SevenNet-l3i5 (machine-learned potential) gives hexagonal Hf3Pt2NiAl3 (P-62m) an atomic volume of 17.0 Å³/atom. r²SCAN predicts that rhombohedral PdCo2RhO6 (R3) (R3 order with 25% unlike pairs) has a DOS within ~0.4 eV of EF of 0.263 states/eV per atom, a spin polarization near EF of 80.16 % and a maximum site-projected spin moment of 0.455 Bohr magnetons. rMS-RPBEl predicts that CrIr4 (I4/m) has a theoretical band-gap energy of 0.00 eV. GGA-PBEsol predicts that Co3Ru4Cu5 (P3m1) (remark: without LO-TO splitting) has an ω_max(Γ) of 305 1/cm.